At the PBEsol on HSE06 geometries level, the Mg–Mg complex (Mg_Si–Mg_Si) in 4H-carborundum (No. 186) (4H polytype, charge 0, spin 2, on the hexagonal site of Si and the quasi-cubic site of Si, about C1 symmetry, nucleus: C with 3 Si at 1.84 to 1.85 Å and 1 Mg at 2.11 Å, 3.25 Å from the atom with the most spin) (remark: a state with opposed spins is lower; the ground state is unsure) shows a ¹³C Fermi contact term a of 5.84 MHz, a b(¹³C) (where A∥ = a + 2b) of 4.50 MHz and a Voronoi spin population of the atom of 0.223 electrons.